First-principles data

- the reaction Si3H8* → SiH3SiH2SiH2* + H* on Ni-terminated δ-Ni2Si(100) (axes b < a < c) precovered with 2.9 PF3 per nm², 1.05 nm² cell: r²SCAN+rVV10//rev-vdW-DF2 (remark: the same calculation in rev-vdW-DF2 missed its lab check on clean surfaces' barriers; the layer rearranges into a higher form than its reference, and a lower one may exist) E_TS relative to the gas-phase reactant -3.38 eV, ΔE_a,app (covered − clean), with gas-phase reference states 0.55 eV